{"formula": "initially clean Si(100)-p(2×2) buckled-dimer surface with Cl at a coverage of 10.2 × 10¹⁴ cm⁻²", "case": "one impact of a neutral 25 eV Ar atom, incident along the normal, on a line that passes 1.95 Å from Cl 1.1 Å below the top and 1.75 Å from Si 4.3 Å below the top, slab at 0 K, at the moment of the greatest force on the projectile", "xc": "r²SCAN", "remark": "not checked against measurements; one trajectory, not a mean", "potential energy (relative to the slab at rest and the projectile far away) [eV]": 13.86}
{"formula": "uncovered W(100) substrate", "case": "one impact of a neutral 8 eV He atom, incident along the normal, on a line that passes 1.21 Å from W at the top and 1.58 Å from W at the top, slab at 0 K, at the moment of the greatest force on the projectile", "xc": "RPBE on r2SCAN geometries", "remark": "not checked against measurements; one trajectory, not a mean", "potential energy (relative to the slab at rest and the projectile far away) [eV]": 7.69}
{"formula": "bare Pt(111)", "case": "one impact of a neutral 14.3 eV Xe atom, incident at 45° from the normal, on a line that passes 1.71 Å from Pt at the top and 0.47 Å from Pt at the top, slab at 0 K, at the moment of the greatest force on the projectile", "xc": "RPBE on r2SCAN geometries", "remark": "not checked against measurements; one trajectory, not a mean", "potential energy (relative to the slab at rest and the projectile far away) [eV]": 5.95}
{"formula": "graphite(0001) slab", "case": "one impact of a neutral 14 eV Ar atom, incident at 60° from the normal, on a line that passes 1.79 Å from C at the top and 1.37 Å from C at the top, slab at 0 K, at the moment of the greatest force on the projectile", "xc": "RPBE on r2SCAN geometries", "remark": "not checked against measurements; one trajectory, not a mean", "potential energy (relative to the slab at rest and the projectile far away) [eV]": 2.95}